Calculated properties

compound; symmetry; functional; density of states within about 0.2 eV of the Fermi level [states/eV per atom]
CuIn4; C2/m, No. 12; PBE+SOC; 0.445